Simulation summary

## nickel in Fm-3m, vacancy-trapped chlorine, ferromagnetic, Cl coordinated by 12 Ni, including the vacancy formation energy, referenced to HCl with H2 released
PBEsol on rescaled RPBE geometries results
remark: not checked against measurements
energy of solution ΔE_sol (ZPE not included): 3.00 eV
solution energy including RPBE zero-point energy: 2.97 eV

## β-Si3N4 in P63/m, C on N's site, 2c (on the threefold axis) N site, charge -1, no free-carrier scattering, 1e20 defects/cm³, averaged over directions
r2SCAN + T-matrix and Boltzmann transport results
remark: this method missed its lab check on dopants that give free carriers; the defect's scattering is probably a little low; the change in the bonds probably reaches beyond the atoms calculated; this method makes the pure crystal's conductivity far too high; a defect's relative effect may be much too large
loss of lattice thermal conductivity (LTC) at 300 K: 12 %

## amorphous InGaZnO4 of low density (5.53 g/cm³), O atom (bonded to 2 Ga and 1 Zn at 1.85 to 1.96 Å), defect-free, quenched sample 4
LAK on r2SCAN geometries results
remark: such values missed their lab check; a learned potential made the glass
¹⁷O C_Q: 4.87 MHz

## orthorhombic Hf0.5Zr0.5O2 between TiN(111) electrodes, O atom (bonded to 2 Ti at 2.12 to 2.32 Å and 2 Zr at 2.13 to 2.17 Å; 2.9 Å from the defect's centre; 1.6 Å into the orthorhombic Hf0.5Zr0.5O2 from the electrode's outer plane that the polarization points towards) at Al on Ti's site (in the electrode's outer plane that the polarization points towards) in a stack
PBEsol ΔSCF on r2SCAN geometries results
remark: atoms' shifts narrowly missed their lab check; one small model of the interface; includes a wider rearrangement of the stack; atoms move off their sites; the stack's own moments are left out; the shift's zero is unsure by a few tenths of an eV
core-level O 1s binding-energy shift (relative to the mean line 3 to 5.5 Å from the metal in the orthorhombic Hf0.5Zr0.5O2 without the defect): -0.56 eV
initial-state part of the O 1s shift (relative to the mean line 3 to 5.5 Å from the metal in the orthorhombic Hf0.5Zr0.5O2 without the defect): -0.03 eV
final-state (screening) part of the O 1s shift (relative to the mean line 3 to 5.5 Å from the metal in the orthorhombic Hf0.5Zr0.5O2 without the defect): -0.53 eV

## O at a Σ = 5 (001) twist boundary in fcc Rh, areal solute density 1/0.72 nm⁻²
r2SCAN results
remark: only its sign was checked against measurements
Rice-Wang change in work of separation per solute atom, solute at its most stable site on either fracture surface (negative if embrittling): -2.20 eV
ΔW_sep (solute at its lowest-energy fracture-surface site): -0.49 J m⁻²

## rhombohedral yttrium oxyfluoride in R-3m, B_F
r2SCAN with HSE06 band edges results
remark: such peaks were too low in GaN
emission peak energy for radiative hole capture in charge state +2: 1.62 eV

## 4H-SiC (P63mc) with P on 0.781% of the Si sites (3.8×10²⁰ cm⁻³), periodic array of neutral dopants, site beside 4 C (quasi-cubic), at the undoped r2SCAN lattice, site symmetry 3m, no spin-orbit coupling
TASK on r2SCAN geometries results
remark: the same calculation in HSE06 missed its lab check; another form is close in energy, and other methods may prefer it
m*_opt (undoped host, rigid bands, same electron concentration): 0.391 m_e
unscreened intraband plasma energy ħω_p of the dopant-free host with the Fermi level rigidly shifted to the same electron density: 1.15 eV

## hydroxyl-terminated α-Al2O3(0001) at a bridging OH coverage of 15.3 nm⁻², I atom (in HfI3; bonded to Hf; accepting 2 H bonds from O; one of 3 alike) of the adsorbed product of the step O-H* + HfI4 → O-HfI3* + HI, surface coverage 0.73 nm⁻²
r2SCAN ΔSCF on r2SCAN+rVV10 geometries results
remark: not checked against measurements; the product may have lower forms
I 3d5/2 CLS vs. Hf-bonded I in gas-phase HfI4: -3.06 eV
I 3d5/2 XPS shift due to initial-state effects, relative to Hf-bound I in HfI4 vapor: -2.35 eV
core-hole screening part of the I 3d5/2 CLS relative to I bonded to Hf in an isolated HfI4 molecule: -0.71 eV

## V3S in I-42m, r2SCAN structure
r2SCAN + Boltzmann transport with a constant mean free path results
remark: not checked against measurements
three-axis-averaged transverse orbital Δρ/ρ(0) at Bℓ = 100 T nm (ℓ the mean free path): 1.7 %
three-axis-averaged transverse orbital Δρ/ρ(0) at Bℓ = 1000 T nm (ℓ the mean free path): 57 %
longitudinal Lorentz-force magnetoresistance Δρ/ρ_0 (three-axis mean, B × mean free path = 100 T nm): 1.1 %
longitudinal Lorentz-force magnetoresistance Δρ/ρ_0 (three-axis mean, B × mean free path = 1000 T nm): 35 %

## the reaction CNC(CH3)NCHO* → CNC(CH3)NCO* + H* on Ir(111)
harmonic transition-state theory on r2SCAN+rVV10//rev-vdW-DF2 results
remark: the same calculation in rev-vdW-DF2 missed its lab check on barriers
log10 of the forward rate constant in s⁻¹ at 200 °C: 5.7
log10 of the forward rate constant in s⁻¹ at 300 °C: 7.0
log10 of the forward rate constant in s⁻¹ at 400 °C: 7.9
log10 k_b (s⁻¹ per site, unit coverages) at 300 °C: 3.0

## seventh transition state in the aqueous cleavage of the Si-N bond of SiF3-NHSiH3 (a cluster model of silicon nitride) by water (helped by H2PO4⁻), 3 further explicit waters, etchant at 1 mol/L, associative path; at this point: H transfer
B3LYP-D4/C-PCM results
Si–N distance to the leaving group: 1.984 angstrom
imag. freq. (abs. value): 567 cm⁻¹

## amorphous SiO2 slab bearing 4.1 OH per square nanometer of surface, band of the wag of CH2 bonded to C and Si (one mode per cell) at the reacting site after the step O-H* + Si(nPr)Cl3 → O-Si(nPr)Cl2* + HCl, 1.5 nm² supercell
PBEsol results
remark: such values missed their lab check in r2SCAN+rVV10; one small patch, and a learned potential made the glass; the product may have lower forms
wave number (harmonic): 1175 cm⁻¹

## CrB-type ZrPd, geometry optimized at the r²SCAN level, axis convention a < c < b
HSE06 + Boltzmann transport with a constant mean free path results
remark: the same calculation in r2SCAN missed its lab check; the lattice has imaginary phonons at 295 K in one or more functionals
ordinary R_H at 295 K (H ∥ a, low-field limit, negative if electron-like): -4.17 ×10⁻¹⁰ m³/C
normal Hall coefficient at 295 K (low field along b, negative for n-type conduction): 0.821 ×10⁻¹⁰ m³/C
295 K low-field ordinary Hall coefficient (B along c, electrons negative, holes positive): -4.08 ×10⁻¹⁰ m³/C
orientationally averaged weak-field ordinary Hall coefficient at 295 K: -2.48 ×10⁻¹⁰ m³/C

## gold in Fm-3m, under uniaxial tension along [100], all other stress components relaxed
PBEsol results
true tensile stress σ at ε = 1%: 0.39 GPa
true tensile stress σ at ε = 2.5%: 1.12 GPa
true tensile stress σ at ε = 5%: 2.67 GPa
true tensile stress σ at ε = 7.5%: 4.47 GPa

## wurtzite-type Al0.67Sc0.33N with lanthanum substituted on 8.33% of the cation sites, (0001) film, +1% biaxial strain, one Al28Sc16La4N48 SQS
r2SCAN+rVV10 results
Bader charge of Al (average): 2.48 e
Bader charge of Sc (average): 1.88 e
Bader charge of La (average): 1.80 e
Bader charge of N (average): -2.22 e

## Co(0001) under 1.5% of biaxial compression
RPBE results
work function φ: 4.8 eV

## dissociation of adsorbed CHNH into adsorbed CNH and H on the Ni/Si-terminated NiSi(111) surface
r2SCAN+rVV10//rev-vdW-DF2 results
remark: the same calculation in rev-vdW-DF2 missed its lab check
activation barrier relative to the adsorbed reactant: 1.58 eV

## interstitial N at the Si-terminated CoSi2(111)/Ta-terminated WC-type TaN(0001) coincidence interface, area per solute 0.86 nm², supercell with 7:12 surface cells, rotation angle 10.9°, in-plane strains in TaN of -2.2% and -2.2%
PBEsol results
remark: the same calculation in r2SCAN missed its lab check; an idealized interface, with no sites tried inside the TaN; the conductor would break within itself first
free-surface minus interface segregation energy per solute atom (Rice-Wang, negative = embrittling), with the solute on the CoSi2 fracture surface: 1.43 eV

## amorphous In-Ga mixed oxide with a molar In-to-Ga ratio of 1:2, O atom (bonded to 2 In and 2 Ga; 2.59 Å from the defect) at interstitial H (charge -1; as a hydroxyl; nearest metals Ga at 2.3 Å, Ga at 2.6 Å, Ga at 2.7 Å, In at 2.8 Å and Ga at 3.1 Å)
HSE06 on r2SCAN geometries results
remark: such values missed their lab check; a learned potential made the glass; metals trap two of the electrons, and in HSE06 such forms are almost never as stable as charge +1; includes a lasting rearrangement of the glass
¹⁷O C_Q: -3.81 MHz

## normally bonded Si-Si pair near the interface between SiO2 and the (001) face of Si0.75Ge0.25 constrained to the Si in-plane lattice parameter, 1.6 Å into the Si0.75Ge0.25 from interface 1, total charge 0, reaction: Si-Si + H2 → Si-H + H-Si
r2SCAN results
remark: one path at one site in one model; not checked against measurements
saddle-point energy relative to the neutral site and H2 at infinite separation: 2.35 eV
final-state energy relative to the isolated neutral site and gas-phase H2: 0.77 eV

## gaseous Pd(allyl)⁻, singlet, rearranged, anion of: (allyl)palladium
r2SCAN-D4//ωB97X-D3(BJ) results
singlet–triplet electronic energy gap (E_T − E_S): 0.41 eV

## one Ag atom on free-standing pristine monolayer h-BN, at 4% biaxial tension, at the transition state for passing through
r2SCAN+rVV10 results
energy penalty for distorting the sheet: 10.11 eV

## rutile TiO2 with 4 interstitial H and 1 Ti vacancy in 16 formula units, most stable of the configurations tested, unstressed, monoclinic Cm, axes as in ideal rutile with a ≤ b
PBEsol results
remark: not checked against measurements
cell length a: 4.618 angstrom
cell length b: 4.618 angstrom
lattice constant c: 2.935 angstrom
V_f.u.: 31.29 Å^3
largest departure of a unit-cell angle from 90°: 0.6 degrees

## scission of SiH3I* into SiH2I* and H* on the (011) face of IrSi terminated by Si (axes b < a < c)
optB88-vdW//rev-vdW-DF2 results
remark: not checked against measurements
reaction energy at infinite separation of the adsorbed species: -1.48 eV

## a-InGaZnO (In:Ga:Zn = 1:1:4), O atom (neighbours Zn at 1.91 Å (which has 3 O), Zn at 1.96 Å (4 O), Zn at 1.98 Å (4 O), Zn at 2.02 Å (4 O); 2.9 Å from the defect) at an O vacancy (charge +2; the missing O was bonded to 1 In, 1 Ga and 1 Zn; nearest metals In at 2.2 Å, Zn at 2.3 Å, Ga at 2.8 Å, Zn at 3.1 Å and Zn at 3.4 Å)
r2SCAN ΔSCF results
remark: not checked against measurements; a learned potential made the glass; without the cell's charged background, about 0.2 eV higher per unit of positive charge
O 1s core-level binding energy shift relative to the O average in the defect-free film: 0.89 eV

## NiSi2 thermal ALD (substrate: Si-terminated NiSi2(111), first pulse: Ni(tmeda)Cl2, second pulse: SiH2Cl2), doses: 10 Pa for 2 s then 100 Pa for 10 s, with 5 s purges, tmeda: tetramethylethylenediamine
a mean-field microkinetic model on r2SCAN+rVV10//rev-vdW-DF2 (worse than guessing on published processes) results
remark: this model missed its lab check; growth from the precursor alone may be false; the model has no sink for the precursor's carbon, so any that stays limits growth; some by-products' volatility is assumed; the precursor may be bound too weakly, as this method favours another spin; saturation is unsure, as dense layers rebuild the surface; a dose's limit may be the assumed depth at some temperatures
low-temperature edge of the ALD window for temperatures scanned from 50 to 400 °C: 400 °C

## cross-layer V_S–N_S complex in freestanding single-layer 2H-WS2
r2SCAN+rVV10 results
remark: not checked against measurements
charge-neutral formation energy with respect to N2 gas and α-sulfur: 4.31 eV

## Mo–I pair (neutral atoms, isolated), zero of energy at infinitely separated atoms, lowest electronic state obtained
scalar-relativistic LDA results
remark: not checked against measurements
pair interaction energy at an interatomic distance of 0.35 Å: 8550.5 eV
pair interaction energy at an interatomic distance of 0.4 Å: 5877.9 eV
pair interaction energy at an interatomic distance of 0.45 Å: 4229.2 eV
pair interaction energy at an interatomic distance of 0.5 Å: 3146.9 eV
pair interaction energy at an interatomic distance of 0.6 Å: 1805.9 eV
pair interaction energy at an interatomic distance of 0.7 Å: 1044.0 eV

## bare Mo(110) slab, surface Mo atom (bonded to 10 Mo, and to O of the adsorbate; 0.1 Å above the adsorbate-free surface's top heavy atom) beside intact adsorbed SiMe3(OMe), surface coverage 0.89 nm⁻²
r2SCAN ΔSCF on r2SCAN+rVV10 geometries results
remark: its lab check passed, but had no case like this
Fermi-referenced Mo 3d5/2 XPS binding energy calibrated to a single measured peak: 227.87 eV
Mo 3d5/2 binding energy shift relative to the substrate peak: -0.03 eV
Mo 3d5/2 CLS in the initial-state approximation, relative to the substrate peak: 0.13 eV
final-state term of ΔE_B(Mo 3d5/2) relative to the substrate peak: -0.16 eV

## complexation equilibrium [PtCl5(H2O)]⁻(aq) + Cl⁻(aq) ⇌ [PtCl6]²⁻(aq) + H2O
ωB97M-V/SMD//B3LYP-D4 with 12 explicit outer waters plus a DLPNO-CCSD(T) correction found without them results
remark: the same calculation in ωB97M-V/SMD missed its lab check; the method's mean absolute error on like measurements is 2.3 log units
log stability constant (log₁₀ K) at 25 °C: 1.9

## aqueous cleavage of the Si-B bond of SiH2(OH)-BH3⁻ (a cluster model of boron-doped silicon) by F⁻, extra explicit H2O: 3, etchant: 1 mol/L, pathway: direct, no adduct
LC-ωPBE-D3(BJ)/SMD//B3LYP-D4 results
remark: this method missed its lab check; the change with temperature is unreliable; continuum solvation is poor at so high a charge
log10 of the Eyring rate constant per bond (s⁻¹) at 80 °C and 1 M etchant: -12.1

## the reaction CH3CH* → CH2CH* + H* on Si-terminated C54-TiSi2(111)
harmonic transition-state theory on optB88-vdW//rev-vdW-DF2 results
remark: the same calculation in rev-vdW-DF2 missed its lab check on barriers
log10 of the forward rate constant in s⁻¹ at 200 °C: 7.0
log10 of the forward rate constant in s⁻¹ at 300 °C: 8.0
log10 of the forward rate constant in s⁻¹ at 400 °C: 8.7
log10 k_b (s⁻¹ per site, unit coverages) at 300 °C: 7.7